Simulation summary

With LAK on r2SCAN geometries, we obtain for an O atom (bonded to 1 In, 2 Ga and 1 Zn; to 1 In and 2 Ga without the defect; 2.52 Å from the defect) at an O vacancy holding two H (charge 0; as two H on metals; the missing O was bonded to 3 Ga and 1 Zn; nearest metals Ga at 1.7 Å, Ga at 2.0 Å, Ga at 2.4 Å, Zn at 2.7 Å and Ga at 3.5 Å) in amorphous In-Ga-Zn-O (In:Ga:Zn = 1:4:1) (remark: such values missed their lab check; a learned potential made the glass) a quadrupole coupling C_Q of ¹⁷O of 4.33 MHz.
Calculations on Os on Al's site in α-Al2O3 (space group R-3c) (in its lowest form at each charge) with HSE (remark: the supercell may bias an open shell's anisotropy; not checked against measurements) yield a change in formation energy at a hydrostatic volume change of -1.5% (charge 0) of 185 meV, a change in formation energy at a hydrostatic volume change of +1.5% (charge 0) of -177 meV, a change in formation energy at -2% biaxial strain in the (001) plane (charge 0) of 366 meV, a change in formation energy at +2% biaxial strain in the (001) plane (charge 0) of -379 meV, a change in formation energy at -1% strain under uniaxial stress along [100] in the most favourable orientation (charge 0) of 64 meV and a change in formation energy at +1% strain under uniaxial stress along [100] in the most favourable orientation (charge 0) of -67 meV.